* interstitial B at the coincidence interface of tetragonal MoSi2(110) with β-Si3N4(0001), area per solute 0.53 nm², supercell with 3:1 surface cells, rotation angle 29.9°, in-plane strains in Si$_{3}$N$_{4}$ of 3.1% and 2.8%: r2SCAN meta-GGA (remark: not checked against measurements; an idealized interface, with no sites tried inside the Si3N4; the fracture surfaces are metastable; may not be fully relaxed) free-surface segregation energy from an interstitial site in bulk MoSi2 (negative if bound) (solute on the MoSi2 fracture surface) -1.28 eV